First-principles data

sodium palladium chromium fluoride NaPdCrF₆ (#102) | r2SCAN+U | largest atomic moment: 2.39 μB | magnetisation: 0.10 T | lead of parallel spins over the best other order: -13.1 meV per magnetic atom
Li-Ba-Cd compound Li₃BaCd (#8) | r²SCAN | largest atomic moment: 0.09 μB | magnetisation: 0.02 T
MnO (manganous oxide) (#61) | r²SCAN | largest atomic moment: 3.85 μB | magnetisation: 0.00 T | lead of parallel spins over the best other order: -209 meV per magnetic atom; vs experiment: MnO (Fm-3m): ordered moment 5 μB (for Mn, neutron diffraction)
MnSeO₃ (manganese(II) selenite) (#14) | r2SCAN+U | largest atomic moment: 4.19 μB | magnetisation: 0.00 T | lead of parallel spins over the best other order: -9 meV per magnetic atom; vs experiment: MnSeO3 (perovskite, Pnma): ordered moment 4.64 μB (for Mn, 2.6 K, neutron powder diffraction)
manganite (manganese(III) oxide hydroxide) | r²SCAN | largest atomic moment: 3.21 μB | magnetisation: 0.00 T | lead of parallel spins over the best other order: -69 meV per magnetic atom
Ta7Co4B7Te2 (Cm) | r2SCAN+rVV10 (remark: the magnetic order is undecided) | largest atomic moment: 0.33 μB
barium europium bismuth oxide Ba₂EuBiO₆ (#225) | r2SCAN+rVV10 | largest atomic moment: 5.88 μB | magnetisation: 0.43 T | lead of parallel spins over the best other order: 3 meV per magnetic atom
SrFeO₄ (strontium ferrate(VI)) (#88) | r2SCAN+U | largest atomic moment: 1.43 μB | magnetisation: 0.00 T | lead of parallel spins over the best other order: -7.5 meV per magnetic atom